Computed values

| Formula | Space group | Case | Theory | Remark | Result |
|---|---|---|---|---|---|
| rhombohedral double perovskite Ba2BiSbO6 | - | zinc substitutional on bismuth, 1-in-4 replacement | TM | doubtful | net magnetic moment of the simulation cell (spin only) 0.408 μ_B; maximum spin magnetic moment on a single atom 0.025 μ_B |
| Ru2Co4PtGeSi4 | I4mm | - | TASK | - | D(E) averaged from about 0.4 eV below to about 0.4 eV above EF 0.424 states/eV per atom; spin polarization around the Fermi energy -4.58 %; maximum spin magnetic moment on a single atom 0.977 μ_B |
| Zr5Ga4 | P6_3/mcm | hafnium substitutional on zirconium (14-fold site), 1-in-20 replacement | SevenNet-0 (machine-learned potential) | - | ΔE_sub 0.11 eV |
| CaTlI3 | P2_1/m | isolated sheet, 1-layer | r²SCAN+rVV10 | - | harmonic mean of the directional hole effective masses 0.819 mₑ |